Compound & Case & Method & Remark & Result \\
\hline
Cu-on-Mo substitution at the tetragonal-MoSi₂(110)/Ti(0001) coincidence interface & areal solute density 1/0.71 nm⁻², commensurate 4:9 surface cells, θ = 0.1°, ε(Ti) = 2.8%, 2.5% & DFT (PBEsol) & not checked against measurements; an idealized interface, with no sites tried inside the Ti & impurity segregation energy at the most favourable site with respect to a substitutional lattice site in bulk MoSi₂ (negative = exothermic) -2.42 eV \\
copper substituted for molybdenum at the (112)[11̄0] symmetrical tilt grain boundary in C11b-structured MoSi₂ & replacing the least crowded molybdenum atom, one solute atom for every 0.82 nm² & r2SCAN meta-GGA & not checked against measurements & segregation energy from substitutional solution in the MoSi₂ bulk (negative when the solute is bound) -0.25 eV \\